Calculated properties

* P-doped amorphous SiO2 (PSG) with eight Si atoms for every P atom (simulation cell Si32P4O74), one Ar atom: transition-state theory on r²SCAN on r²SCAN+rVV10 geometries (remark: not checked against measurements; the glass is a bond-switching model; uncertain by an order of magnitude or more; a real film may be far more permeable) log10 P (P in mol m⁻¹ s⁻¹ Pa⁻¹, dilute gas, 25 °C, median of 5 cells) -35.9, log10 P (P in mol m⁻¹ s⁻¹ Pa⁻¹, dilute gas, 200 °C, median of 5 cells) -27.9, log10 P (P in mol m⁻¹ s⁻¹ Pa⁻¹, dilute gas, 400 °C, median of 5 cells) -23.7, log10 P (P in mol m⁻¹ s⁻¹ Pa⁻¹, dilute gas, 900 °C, median of 5 cells) -19.6
* hydrogenated amorphous silicon carbon nitride (SiCN:H) with 21 at.% H (model composition Si46N32C26H28), one CO2 molecule, at one cell's bottleneck, centred 1.41 Å from the nearest atom of the undisturbed glass, closest contact C to H 1.91 Å: transition-state theory on r²SCAN+rVV10 (remark: not checked against measurements; the glass is a bond-switching model; for the intact gas, which may also react with the glass; the gas reacts beyond the saddle; uncertain by an order of magnitude or more; a real film may be far more permeable) log10 of that cell's dilute-gas permeability in mol/(m s Pa) at 25 °C -52.5, log10 of that cell's dilute-gas permeability in mol/(m s Pa) at 200 °C -39.1, log10 of that cell's dilute-gas permeability in mol/(m s Pa) at 400 °C -32.2
* silicon oxycarbide (amorphous, 9 at% C, 0 at% H, model formula Si42C10O64), one NH3 molecule, at one cell's bottleneck, in a ring of 14 Si, 2 C and 12 O atoms, centred 2.97 Å from the nearest atom of the undisturbed glass, closest contact H to O 2.45 Å: transition-state theory on r²SCAN+rVV10 (remark: not checked against measurements; the glass is a bond-switching model; for the intact gas, which may also react with the glass; a lower path may be missing; uncertain by an order of magnitude or more; a real film may be far more permeable) log10 of that cell's dilute-gas permeability in mol/(m s Pa) at 200 °C -11.9, log10 of that cell's dilute-gas permeability in mol/(m s Pa) at 400 °C -12.4, log10 of that cell's dilute-gas permeability in mol/(m s Pa) at 900 °C -12.7
* porous methylated silica glass (SiCOH) containing two CH3 groups per three Si (modeled by Si27C18O45H54), one CH4 molecule, at one cell's bottleneck, centred 3.16 Å from the nearest atom of the undisturbed glass, closest contact H to H 2.90 Å: transition-state theory on r²SCAN+rVV10 (remark: not checked against measurements; the glass is a bond-switching model; uncertain by an order of magnitude or more; a real film may be far more permeable) log10 of that cell's dilute-gas permeability in mol/(m s Pa) at 25 °C -11.4, log10 of that cell's dilute-gas permeability in mol/(m s Pa) at 200 °C -11.9, log10 of that cell's dilute-gas permeability in mol/(m s Pa) at 400 °C -12.1
* amorphous InGaZnO4 network, one He atom, at one cell's bottleneck, in a ring of 1 Ga, 1 In, 2 Zn and 4 O atoms, centred 1.58 Å from the nearest atom of the undisturbed glass, closest contact He to Zn 1.85 Å: transition-state theory on r²SCAN+rVV10 (remark: not checked against measurements; a learned potential made the glass; uncertain by an order of magnitude or more; a real film may be far more permeable) log10 of that cell's dilute-gas permeability in mol/(m s Pa) at 25 °C -41.1, log10 of that cell's dilute-gas permeability in mol/(m s Pa) at 200 °C -30.9, log10 of that cell's dilute-gas permeability in mol/(m s Pa) at 400 °C -25.7
* CH2-bridged OSG (SiCOH) with CH2 at 25% of the bridging sites (modeled as Si32C16O48H32), one H2O molecule, at one cell's bottleneck, in a ring of 9 Si, 1 C and 8 O atoms, centred 2.16 Å from the nearest atom of the undisturbed glass, closest contact H to O 1.68 Å: transition-state theory on r²SCAN+rVV10 (remark: not checked against measurements; the glass is a bond-switching model; may hold only below about 10^4 Pa; uncertain by an order of magnitude or more; a real film may be far more permeable) log10 of that cell's dilute-gas permeability in mol/(m s Pa) at 25 °C -22.5
* amorphous C96H54 (a-C:H, [H] = 36 at.%), one Kr atom: transition-state theory on r²SCAN+rVV10 (remark: not checked against measurements; the glass is a bond-switching model; uncertain by an order of magnitude or more; a real film may be far more permeable) log10 P (P in mol m⁻¹ s⁻¹ Pa⁻¹, dilute gas, 25 °C, median of 5 cells) -62.8, log10 P (P in mol m⁻¹ s⁻¹ Pa⁻¹, dilute gas, 200 °C, median of 5 cells) -44.8, log10 P (P in mol m⁻¹ s⁻¹ Pa⁻¹, dilute gas, 400 °C, median of 5 cells) -35.7
* low-density amorphous SiO2, one HF molecule, at one cell's bottleneck, in a ring of 11 Si and 11 O atoms, centred 2.4 Å from the nearest atom of the undisturbed glass, closest contact H to O 1.67 Å: transition-state theory on r²SCAN+rVV10 (remark: not checked against measurements; the glass is a bond-switching model; one of the path's saddles is unconfirmed, so the barrier may be too low; uncertain by an order of magnitude or more; a real film may be far more permeable) log10 of that cell's dilute-gas permeability in mol/(m s Pa) at 200 °C -13.5, log10 of that cell's dilute-gas permeability in mol/(m s Pa) at 400 °C -13.8, log10 of that cell's dilute-gas permeability in mol/(m s Pa) at 900 °C -13.9
* amorphous Si4O5N2 network, one HCl molecule: transition-state theory on r²SCAN+rVV10 (remark: not checked against measurements; a learned potential made the glass; for the intact gas, which may also react with the glass; uncertain by an order of magnitude or more; a real film may be far more permeable; in some cells a lower path may be missing, or the top is approximate, as no saddle converged) log10 P (P in mol m⁻¹ s⁻¹ Pa⁻¹, dilute gas, 25 °C, median of 5 cells) -63.0, log10 P (P in mol m⁻¹ s⁻¹ Pa⁻¹, dilute gas, 200 °C, median of 5 cells) -45.6, log10 P (P in mol m⁻¹ s⁻¹ Pa⁻¹, dilute gas, 400 °C, median of 5 cells) -36.7, log10 P (P in mol m⁻¹ s⁻¹ Pa⁻¹, dilute gas, 900 °C, median of 5 cells) -27.7
* amorphous SiOCN with 11% H (modelled as Si40O40N18C10H14), one H2 molecule, at one cell's bottleneck, in a ring of 8 Si, 1 C, 2 N and 5 O atoms, centred 2.15 Å from the nearest atom of the undisturbed glass, closest contact H to H 2.09 Å: transition-state theory on r²SCAN+rVV10 (remark: not checked against measurements; the glass is a bond-switching model; the top is approximate, as no saddle converged; uncertain by an order of magnitude or more; a real film may be far more permeable) log10 of that cell's dilute-gas permeability in mol/(m s Pa) at 25 °C -14.9, log10 of that cell's dilute-gas permeability in mol/(m s Pa) at 200 °C -14.1, log10 of that cell's dilute-gas permeability in mol/(m s Pa) at 400 °C -13.6
* amorphous Si44O66 cell representing SiOₓ at x = 1.5, one H2 molecule: transition-state theory on r²SCAN on r²SCAN+rVV10 geometries (remark: not checked against measurements; the glass is a bond-switching model; uncertain by an order of magnitude or more; a real film may be far more permeable) log10 P (P in mol m⁻¹ s⁻¹ Pa⁻¹, dilute gas, 25 °C, median of 5 cells) -20.9, log10 P (P in mol m⁻¹ s⁻¹ Pa⁻¹, dilute gas, 200 °C, median of 5 cells) -17.9, log10 P (P in mol m⁻¹ s⁻¹ Pa⁻¹, dilute gas, 400 °C, median of 5 cells) -16.4, log10 P (P in mol m⁻¹ s⁻¹ Pa⁻¹, dilute gas, 900 °C, median of 5 cells) -14.7
* amorphous ZrO2 network, one Kr atom: transition-state theory on rev-vdW-DF2 on r²SCAN+rVV10 geometries (remark: not checked against measurements; a learned potential made the glass; may be too low, as a cell with no path isn't counted; uncertain by an order of magnitude or more; a real film may be far more permeable; in some cells a lower path may be missing, or one of the path's saddles is unconfirmed, so the barrier may be too low) log10 P (P in mol m⁻¹ s⁻¹ Pa⁻¹, dilute gas, 25 °C, median of 4 cells) -119.5, log10 P (P in mol m⁻¹ s⁻¹ Pa⁻¹, dilute gas, 200 °C, median of 4 cells) -80.7, log10 P (P in mol m⁻¹ s⁻¹ Pa⁻¹, dilute gas, 400 °C, median of 4 cells) -61.1
* amorphous Ta2O5, one H2O molecule: transition-state theory on r²SCAN+rVV10 (remark: not checked against measurements; a learned potential made the glass; for the intact gas, which may also react with the glass; uncertain by an order of magnitude or more; a real film may be far more permeable; in some cells a lower path may be missing, or the top is approximate, as no saddle converged, or the gas reacts beyond the saddle, or one of the path's saddles is unconfirmed, so the barrier may be too low) log10 P (P in mol m⁻¹ s⁻¹ Pa⁻¹, dilute gas, 200 °C, median of 5 cells) -26.4, log10 P (P in mol m⁻¹ s⁻¹ Pa⁻¹, dilute gas, 400 °C, median of 5 cells) -23.1
* organosilicate glass (SiCOH) with one methyl group to three Si (modelled as Si30C10O55H30), one HCl molecule, at one cell's bottleneck, centred 1.13 Å from the nearest atom of the undisturbed glass, closest contact H to O 1.73 Å: transition-state theory on r²SCAN+rVV10 (remark: not checked against measurements; the glass is a bond-switching model; may hold only below about 10^5 Pa; the top is approximate, as no saddle converged; uncertain by an order of magnitude or more; a real film may be far more permeable) log10 of that cell's dilute-gas permeability in mol/(m s Pa) at 25 °C -22.7
* amorphous Nb2O5 network, one H2 molecule: transition-state theory on r²SCAN on r²SCAN+rVV10 geometries (remark: not checked against measurements; a learned potential made the glass; uncertain by an order of magnitude or more; a real film may be far more permeable) log10 P (P in mol m⁻¹ s⁻¹ Pa⁻¹, dilute gas, 25 °C, median of 5 cells) -28.5, log10 P (P in mol m⁻¹ s⁻¹ Pa⁻¹, dilute gas, 200 °C, median of 5 cells) -22.9, log10 P (P in mol m⁻¹ s⁻¹ Pa⁻¹, dilute gas, 400 °C, median of 5 cells) -20.0
* amorphous AlN network, one Ar atom, at one cell's bottleneck, in a ring of 6 Al and 6 N atoms, centred 1.91 Å from the nearest atom of the undisturbed glass, closest contact Ar to Al 2.25 Å: transition-state theory on r²SCAN+rVV10 (remark: not checked against measurements; a learned potential made the glass; bonds of the glass change; a lower path may be missing; uncertain by an order of magnitude or more; a real film may be far more permeable) log10 of that cell's dilute-gas permeability in mol/(m s Pa) at 25 °C -135.5, log10 of that cell's dilute-gas permeability in mol/(m s Pa) at 200 °C -90.8, log10 of that cell's dilute-gas permeability in mol/(m s Pa) at 400 °C -68.1
* SiBCN glass (H atomic fraction 8%, model stoichiometry Si28B24N54C8H10), one H2O molecule, at one cell's bottleneck, in a ring of 4 Si, 5 B and 9 N atoms, centred 1.78 Å from the nearest atom of the undisturbed glass, closest contact O to H 1.86 Å: transition-state theory on r²SCAN+rVV10 (remark: not checked against measurements; the glass is a bond-switching model; for the intact gas, which may also react with the glass; a lower path may be missing; uncertain by an order of magnitude or more; a real film may be far more permeable) log10 of that cell's dilute-gas permeability in mol/(m s Pa) at 200 °C -14.1, log10 of that cell's dilute-gas permeability in mol/(m s Pa) at 400 °C -14.4
* amorphous HfSiO4 network, one H2O molecule, at one cell's bottleneck, in a ring of 2 Hf, 5 Si and 7 O atoms, centred 1.46 Å from the nearest atom of the undisturbed glass, closest contact H to O 1.60 Å: transition-state theory on r²SCAN+rVV10 (remark: not checked against measurements; a learned potential made the glass; for the intact gas, which may also react with the glass; a lower path may be missing; uncertain by an order of magnitude or more; a real film may be far more permeable) log10 of that cell's dilute-gas permeability in mol/(m s Pa) at 200 °C -24.0, log10 of that cell's dilute-gas permeability in mol/(m s Pa) at 400 °C -21.6, log10 of that cell's dilute-gas permeability in mol/(m s Pa) at 900 °C -19.1
* amorphous HfO2 network, one N2 molecule: transition-state theory on rev-vdW-DF2 on r²SCAN+rVV10 geometries (remark: not checked against measurements; a learned potential made the glass; for the intact gas, which may also react with the glass; uncertain by an order of magnitude or more; a real film may be far more permeable; in some cells the gas reacts beyond the saddle, or a lower path may be missing, or the gas is partly an ion, which semilocal DFT favours, or the gas only turns or shifts at the saddle) log10 P (P in mol m⁻¹ s⁻¹ Pa⁻¹, dilute gas, 25 °C, median of 5 cells) -98.8, log10 P (P in mol m⁻¹ s⁻¹ Pa⁻¹, dilute gas, 200 °C, median of 5 cells) -68.3, log10 P (P in mol m⁻¹ s⁻¹ Pa⁻¹, dilute gas, 400 °C, median of 5 cells) -52.7
* fluorosilicate glass (SiOF) with 7% F (modelled as Si36F8O68), one Ar atom: transition-state theory on r²SCAN on r²SCAN+rVV10 geometries (remark: not checked against measurements; the glass is a bond-switching model; may hold only below about 10^5 Pa; uncertain by an order of magnitude or more; a real film may be far more permeable) log10 P (P in mol m⁻¹ s⁻¹ Pa⁻¹, dilute gas, 25 °C, median of 5 cells) -29.1
* hydrogenated amorphous silicon carbide (SiC:H) with 42% H (modelled as Si40C44H60), one NH3 molecule, at one cell's bottleneck, centred 1.47 Å from the nearest atom of the undisturbed glass, closest contact H to H 1.58 Å: transition-state theory on r²SCAN+rVV10 (remark: not checked against measurements; the glass is a bond-switching model; a lower path may be missing; uncertain by an order of magnitude or more; a real film may be far more permeable) log10 of that cell's dilute-gas permeability in mol/(m s Pa) at 25 °C -48.0, log10 of that cell's dilute-gas permeability in mol/(m s Pa) at 200 °C -36.0, log10 of that cell's dilute-gas permeability in mol/(m s Pa) at 400 °C -30.0
* organosilicate glass (SiCOH) with CH3/Si = 1 (Si22C22O33H66 model), one H2 molecule: transition-state theory on PBE0-D3(BJ) on r²SCAN+rVV10 geometries (remark: not checked against measurements; the glass is a bond-switching model; uncertain by an order of magnitude or more; a real film may be far more permeable) log10 P (P in mol m⁻¹ s⁻¹ Pa⁻¹, dilute gas, 25 °C, median of 5 cells) -15.3, log10 P (P in mol m⁻¹ s⁻¹ Pa⁻¹, dilute gas, 200 °C, median of 5 cells) -14.3, log10 P (P in mol m⁻¹ s⁻¹ Pa⁻¹, dilute gas, 400 °C, median of 5 cells) -13.7
* OH-containing amorphous SiO2 (OH/Si molar ratio 1/6, cell composition Si36O75H6), one CO2 molecule, at one cell's bottleneck, in a ring of 9 Si and 9 O atoms, centred 1.22 Å from the nearest atom of the undisturbed glass, closest contact C to O 2.44 Å: transition-state theory on r²SCAN+rVV10 (remark: not checked against measurements; the glass is a bond-switching model; may hold only below about 10^4 Pa; a lower path may be missing; uncertain by an order of magnitude or more; a real film may be far more permeable) log10 of that cell's dilute-gas permeability in mol/(m s Pa) at 25 °C -36.2
* Si28B6P4O75 glass (a borophosphosilicate with Si, B and P in the atomic proportions 14:3:2), one CO2 molecule, at one cell's bottleneck, in a ring of 6 Si, 2 B and 8 O atoms, centred 2.46 Å from the nearest atom of the undisturbed glass, closest contact O to O 2.51 Å: transition-state theory on r²SCAN+rVV10 (remark: not checked against measurements; the glass is a bond-switching model; uncertain by an order of magnitude or more; a real film may be far more permeable) log10 of that cell's dilute-gas permeability in mol/(m s Pa) at 200 °C -24.5, log10 of that cell's dilute-gas permeability in mol/(m s Pa) at 400 °C -21.9, log10 of that cell's dilute-gas permeability in mol/(m s Pa) at 900 °C -19.1